{"compound": "amorphous In-Zn oxide (In:Zn = 1:1)", "system": "O atom (neighbours Zn at 2.00 Å (which has 4 O), Zn at 2.06 Å (4 O), In at 2.24 Å (6 O), In at 2.29 Å (6 O)), defect-free, quenched sample 6, 1 eV broadening, energy scale calibrated to ZnO's measured peak", "method": "r2SCAN with half a core hole", "remark": "not checked against measurements; a learned potential made the glass", "O K-edge absorption cross section at the 1st of 3 peaks [Mb]": 1.39, "maximum cross-section σ_max of O K-edge absorption peak 2 of 3 [Mb]": 0.86, "maximum cross-section of the 3rd of 3 peaks in the O K-edge absorption spectrum [Mb]": 0.57}
{"compound": "low-density amorphous InGaZnO4 (5.53 g/cm³)", "system": "O atom (neighbours Zn at 1.96 Å (which has 4 O), In at 2.05 Å (6 O), In at 2.07 Å (6 O)), pristine structure from quench run 8, 1 eV line broadening, absolute energy scale set by the measured peak of ZnO", "method": "LAK with a full core hole on r2SCAN geometries", "remark": "not checked against measurements; a learned potential made the glass", "O K-edge absorption cross section at the 1st of 3 peaks [Mb]": 1.00, "maximum cross-section σ_max of O K-edge absorption peak 2 of 3 [Mb]": 0.75, "maximum cross-section of the 3rd of 3 peaks in the O K-edge absorption spectrum [Mb]": 0.63}
{"compound": "amorphous In-Ga oxide (In:Ga = 1:1)", "system": "O atom (neighbours In at 2.04 Å (which has 5 O), In at 2.05 Å (6 O), In at 2.16 Å (5 O)), defect-free, quenched sample 6, 1 eV broadening, energy scale calibrated to ZnO's measured peak", "method": "r2SCAN with a full core hole", "remark": "not checked against measurements; a learned potential made the glass", "O K-edge absorption cross section at the 1st of 5 peaks [Mb]": 1.14, "maximum cross-section σ_max of O K-edge absorption peak 2 of 5 [Mb]": 0.70, "maximum cross-section of the 3rd of 5 peaks in the O K-edge absorption spectrum [Mb]": 0.52, "O K-edge absorption cross section at the 4th of 5 peaks [Mb]": 0.59, "O K-edge absorption cross section at the 5th of 5 peaks [Mb]": 0.49}
{"compound": "amorphous gallium zinc oxide with an atomic Ga:Zn ratio of 1:1", "system": "O atom (neighbours Ga at 1.94 Å (which has 4 O), Zn at 2.05 Å (4 O), Zn at 2.09 Å (5 O), Zn at 2.10 Å (5 O)), pristine structure from quench run 1, 1 eV line broadening, absolute energy scale set by the measured peak of ZnO", "method": "LAK with a full core hole on r2SCAN geometries", "remark": "not checked against measurements; a learned potential made the glass", "O K-edge absorption cross section at the 1st of 4 peaks [Mb]": 1.05, "maximum cross-section σ_max of O K-edge absorption peak 2 of 4 [Mb]": 0.78, "maximum cross-section of the 3rd of 4 peaks in the O K-edge absorption spectrum [Mb]": 0.54, "O K-edge absorption cross section at the 4th of 4 peaks [Mb]": 0.50}
{"compound": "amorphous In-Ga-Zn oxide (In:Ga:Zn = 1:4:1)", "system": "O atom (neighbours Ga at 1.84 Å (which has 4 O), Ga at 1.89 Å (4 O), Ga at 1.90 Å (4 O)), defect-free, quenched sample 8, 1 eV broadening, energy scale calibrated to ZnO's measured peak", "method": "r2SCAN with a full core hole", "remark": "not checked against measurements; a learned potential made the glass", "O K-edge absorption cross section at the 1st of 2 peaks [Mb]": 1.39, "maximum cross-section σ_max of O K-edge absorption peak 2 of 2 [Mb]": 0.89}
{"compound": "amorphous gallium zinc oxide with an atomic Ga:Zn ratio of 1:5", "system": "O atom (neighbours Zn at 1.91 Å (which has 4 O), Zn at 1.93 Å (4 O), Zn at 1.95 Å (4 O)), pristine structure from quench run 7, 1 eV line broadening, absolute energy scale set by the measured peak of ZnO", "method": "LAK with a full core hole on r2SCAN geometries", "remark": "not checked against measurements; a learned potential made the glass", "O K-edge absorption cross section at the 1st of 5 peaks [Mb]": 0.76, "maximum cross-section σ_max of O K-edge absorption peak 2 of 5 [Mb]": 0.72, "maximum cross-section of the 3rd of 5 peaks in the O K-edge absorption spectrum [Mb]": 0.84, "O K-edge absorption cross section at the 4th of 5 peaks [Mb]": 0.69, "O K-edge absorption cross section at the 5th of 5 peaks [Mb]": 0.36}
{"compound": "amorphous indium zinc oxide with an atomic In:Zn ratio of 5:1", "system": "O atom (neighbours In at 2.06 Å (which has 5 O), In at 2.10 Å (5 O), In at 2.15 Å (6 O)), pristine structure from quench run 3, 1 eV line broadening, absolute energy scale set by the measured peak of ZnO", "method": "r2SCAN with a full core hole", "remark": "not checked against measurements; a learned potential made the glass", "O K-edge absorption cross section at the 1st of 3 peaks [Mb]": 0.83, "maximum cross-section σ_max of O K-edge absorption peak 2 of 3 [Mb]": 0.77, "maximum cross-section of the 3rd of 3 peaks in the O K-edge absorption spectrum [Mb]": 0.69}
{"compound": "amorphous InGaZnO_x (In/Ga/Zn molar ratio 2/1/3)", "system": "O atom (neighbours Zn at 2.04 Å (which has 4 O), Ga at 2.06 Å (5 O), In at 2.08 Å (6 O), Zn at 2.13 Å (5 O)), pristine structure from quench run 6, 1 eV line broadening, absolute energy scale set by the measured peak of ZnO", "method": "LAK with a full core hole on r2SCAN geometries", "remark": "not checked against measurements; a learned potential made the glass", "O K-edge absorption cross section at the 1st of 2 peaks [Mb]": 0.96, "maximum cross-section σ_max of O K-edge absorption peak 2 of 2 [Mb]": 0.92}
{"compound": "amorphous indium gallium oxide with an atomic In:Ga ratio of 3:1", "system": "O atom (neighbours Ga at 1.93 Å (which has 4 O), In at 2.14 Å (4 O), Ga at 2.22 Å (5 O), In at 2.24 Å (5 O)), pristine structure from quench run 7, 1 eV line broadening, absolute energy scale set by the measured peak of ZnO", "method": "r2SCAN with a full core hole", "remark": "not checked against measurements; a learned potential made the glass", "O K-edge absorption cross section at the 1st of 3 peaks [Mb]": 1.14, "maximum cross-section σ_max of O K-edge absorption peak 2 of 3 [Mb]": 0.89, "maximum cross-section of the 3rd of 3 peaks in the O K-edge absorption spectrum [Mb]": 0.75}
{"compound": "amorphous In-Ga oxide (In:Ga = 1:5)", "system": "O atom (neighbours Ga at 1.86 Å (which has 4 O), Ga at 1.87 Å (4 O), Ga at 1.89 Å (4 O)), defect-free, quenched sample 5, 1 eV broadening, energy scale calibrated to ZnO's measured peak", "method": "r2SCAN with half a core hole", "remark": "not checked against measurements; a learned potential made the glass", "O K-edge absorption cross section at the 1st of 4 peaks [Mb]": 1.09, "maximum cross-section σ_max of O K-edge absorption peak 2 of 4 [Mb]": 1.08, "maximum cross-section of the 3rd of 4 peaks in the O K-edge absorption spectrum [Mb]": 1.02, "O K-edge absorption cross section at the 4th of 4 peaks [Mb]": 0.50}
{"compound": "amorphous InGaZnO_x (In/Ga/Zn molar ratio 10/1/1)", "system": "O atom (neighbours In at 2.05 Å (which has 5 O), In at 2.09 Å (6 O), In at 2.10 Å (4 O); 2.18 Å from the defect) at an O vacancy (charge +2; the missing O was bonded to 4 In; nearest metals In at 2.2 Å, In at 2.4 Å, In at 2.7 Å, In at 2.8 Å and In at 3.5 Å), convolved with a 1 eV broadening function, energies calibrated on the observed peak of ZnO", "method": "r2SCAN with a full core hole", "remark": "not checked against measurements; a learned potential made the glass", "O K-edge absorption cross section at the 1st of 5 peaks [Mb]": 0.97, "maximum cross-section σ_max of O K-edge absorption peak 2 of 5 [Mb]": 0.53, "maximum cross-section of the 3rd of 5 peaks in the O K-edge absorption spectrum [Mb]": 0.65, "O K-edge absorption cross section at the 4th of 5 peaks [Mb]": 0.52, "O K-edge absorption cross section at the 5th of 5 peaks [Mb]": 0.50}
{"compound": "amorphous InGaZnO_x (In/Ga/Zn molar ratio 3/2/1)", "system": "O atom (neighbours Ga at 1.91 Å (which has 4 O), Zn at 2.02 Å (4 O), In at 2.16 Å (6 O), In at 2.37 Å (6 O)), pristine structure from quench run 7, 1 eV line broadening, absolute energy scale set by the measured peak of ZnO", "method": "LAK with a full core hole on r2SCAN geometries", "remark": "not checked against measurements; a learned potential made the glass", "O K-edge absorption cross section at the 1st of 3 peaks [Mb]": 1.33, "maximum cross-section σ_max of O K-edge absorption peak 2 of 3 [Mb]": 0.71, "maximum cross-section of the 3rd of 3 peaks in the O K-edge absorption spectrum [Mb]": 0.52}
{"compound": "amorphous Ga-Zn oxide (Ga:Zn = 5:1)", "system": "O atom (neighbours Ga at 1.82 Å (which has 4 O), Ga at 1.85 Å (4 O), Zn at 2.08 Å (4 O)), defect-free, quenched sample 7, 1 eV broadening, energy scale calibrated to ZnO's measured peak", "method": "r2SCAN with half a core hole", "remark": "not checked against measurements; a learned potential made the glass", "O K-edge absorption cross section at the 1st of 2 peaks [Mb]": 1.40, "maximum cross-section σ_max of O K-edge absorption peak 2 of 2 [Mb]": 0.43}
{"compound": "amorphous In-Ga-Zn oxide (In:Ga:Zn = 1:3:2)", "system": "O atom (neighbours Ga at 1.88 Å (which has 4 O), Ga at 1.96 Å (5 O), In at 2.20 Å (5 O), Zn at 2.37 Å (5 O)), defect-free, quenched sample 5, 1 eV broadening, energy scale calibrated to ZnO's measured peak", "method": "r2SCAN with a full core hole", "remark": "not checked against measurements; a learned potential made the glass", "O K-edge absorption cross section at the 1st of 3 peaks [Mb]": 1.12, "maximum cross-section σ_max of O K-edge absorption peak 2 of 3 [Mb]": 0.84, "maximum cross-section of the 3rd of 3 peaks in the O K-edge absorption spectrum [Mb]": 0.75}
{"compound": "amorphous indium zinc oxide with an atomic In:Zn ratio of 1:5", "system": "O atom (neighbours Zn at 1.95 Å (which has 4 O), Zn at 2.04 Å (5 O), Zn at 2.05 Å (4 O), Zn at 2.11 Å (4 O); 1.92 Å from the defect) at an O vacancy (charge +2; the missing O was bonded to 4 Zn; nearest metals Zn at 1.9 Å, Zn at 2.0 Å, Zn at 2.1 Å, Zn at 2.5 Å and Zn at 2.9 Å), convolved with a 1 eV broadening function, energies calibrated on the observed peak of ZnO", "method": "r2SCAN with a full core hole", "remark": "not checked against measurements; a learned potential made the glass", "O K-edge absorption cross section at the 1st of 2 peaks [Mb]": 1.24, "maximum cross-section σ_max of O K-edge absorption peak 2 of 2 [Mb]": 0.43}
{"compound": "amorphous indium zinc oxide with an atomic In:Zn ratio of 1:2", "system": "O atom (neighbours Zn at 1.92 Å (which has 4 O), Zn at 1.95 Å (4 O), Zn at 1.96 Å (4 O), Zn at 2.01 Å (4 O)), pristine structure from quench run 2, 1 eV line broadening, absolute energy scale set by the measured peak of ZnO", "method": "r2SCAN with half a core hole", "remark": "not checked against measurements; a learned potential made the glass", "O K-edge absorption cross section at the 1st of 4 peaks [Mb]": 1.19, "maximum cross-section σ_max of O K-edge absorption peak 2 of 4 [Mb]": 0.99, "maximum cross-section of the 3rd of 4 peaks in the O K-edge absorption spectrum [Mb]": 0.63, "O K-edge absorption cross section at the 4th of 4 peaks [Mb]": 0.48}